DFT results

* InScN₂ (space group P4/nmm, tetragonal), -1.5% biaxial strain in the (001) plane: PBEsol on HSE06 bands+SOC out-of-plane component of the electron mobility μn under in-plane strain (300 K) 0.001 cm2/V·s, mobility of holes along the normal to the strained plane at room temperature 0.176 cm2/V·s
* Cd2Zn4S3Se3 (space group P3m1): HSE06 computed bandgap 1.74 eV
* VZnBr4 (space group C2/m), on the lattice of VCdBr4: r²SCAN+D3(BJ) (remark: without LO-TO splitting) top zone-centre optical mode 229 cm^-1
* ZnSr₂O₂Cl₂ (space group C2/m, monoclinic): AM05 (remark: without LO-TO splitting) top zone-centre optical mode 704 cm^-1
* GeSiC (space group P3m1, trigonal), at 3 GPa: r²SCAN+rVV10 average DOS within approximately ±0.2 eV of the Fermi level 0.174 states/eV per atom
* WMg₂CaO₆ (space group R3, rhombohedral): r²SCAN+D3(BJ) highest Γ-point phonon frequency of the simulation cell 802.6 cm^-1
* VNbN₂ (space group Imm2, orthorhombic), +2.4% uniaxial strain along [001], other dimensions held: WC average DOS within approximately ±0.2 eV of the Fermi level 0.166 states/eV per atom, average Fermi velocity 2.615 10⁵ m/s
* HgMg₃S₂SeTe (space group Cm, monoclinic): GGA-PBEsol Hill shear modulus 14.06 GPa, E_VRH 38.41 GPa, highest Γ-point phonon frequency of the simulation cell 323.7 cm^-1, mixing enthalpy with respect to Cm Hg₄S₂SeTe and Cm Mg₄S₂SeTe 33.09 meV/atom, Voigt-Reuss-Hill Poisson ratio ν_VRH 0.366, polycrystalline P-wave velocity 3.950 km/s
* InCs₂Br₅ (space group P4/mmm, tetragonal): GGA-PBEsol formation energy per atom -1.50 eV per atom
* Al₂GeTe (space group I4̄2d, tetragonal), +2.25% shear strain between [100] and [001]: PET-MAD-S 1.6 (machine-learned potential) energy relative to the unstrained structure 1.706 meV/atom, τ 0.932 GPa
* SnZnCu₂S₃Se (space group P1, triclinic), +2% uniaxial strain along [010]: r²SCAN+SOC computed min. direct gap 0.348 eV
* Ag₂CuCa₃ (space group P4/mmm, tetragonal): HSE06 average DOS within approximately ±0.2 eV of the Fermi level 0.642 states/eV per atom, Hill shear modulus 12.69 GPa, E_VRH 33.79 GPa, elastic stiffness constant C11 49.52 GPa, elastic stiffness constant C12 26.22 GPa, elastic stiffness constant C13 26.12 GPa
* Hf₄Si₃Ge (space group Pmm2, orthorhombic): optB88-vdW formation energy per atom -0.51 eV per atom
* Ir₂MoTi₃ (space group Cmmm, orthorhombic), +0.5% biaxial strain in the (001) plane: HSE06 average DOS within approximately ±0.2 eV of the Fermi level 0.178 states/eV per atom, energy relative to the unstrained structure 1.189 meV/atom, mean in-plane stress (negative in compression) 2.530 GPa
* NbSr₂O₄ (space group I4/mmm, tetragonal), at 5 GPa: GGA-PBEsol average DOS within approximately ±0.2 eV of the Fermi level 0.377 states/eV per atom
* Rb2K3LiO2Te (space group Pmm2): HSE06 (remark: doubtful: it includes the strain energy of another functional's geometry) formation energy per atom -1.17 eV per atom